First-principles data

compound	symmetry	case	theory	remark	result	observed
AgCd3CuY3Zn	P-6, #174	-	PBEsol	-	volume 21.0 Å3/atom	-
OSr	P63/mmc, #194	+2% biaxial strain in the (11-20) plane, other dimensions held	HSE06+BSE	-	reflectance R at λ = 589 nm 12.65 %; refractive index at a wavelength of 589 nm 2.104	unstrained OSr (Fm-3m): refractive index = 1.87 (average index)
MoS5Se3W2Zr	Pm, #6	-0.5% uniaxial strain along [100]	r²SCAN+D3(BJ)	-	volume 19.9 Å3/atom	-
BaCu2O2	I41/amd, #141	+1% uniaxial strain along [100]	optB88-vdW	-	me* 0.32 mₑ	-
F6Na2Pt	P-3m1, #164	-	SCAN	doubtful	me* 1.76 mₑ	-
Au6LaSi2	P4/mmm, #123	+0.8% biaxial strain in the (001) plane	CHGNet 0.3.0 (machine-learned potential)	-	volume 19.3 Å3/atom	-
MnPt9Sc2	I4/mmm, #139	I4/mmm order with 67% unlike pairs	r²SCAN+rVV10	not the ground state	net magnetization 0.41 μB per atom	-
Pb4SSe3	C2/m, #12	-	HSE06	-	computed band gap 0.84 eV	-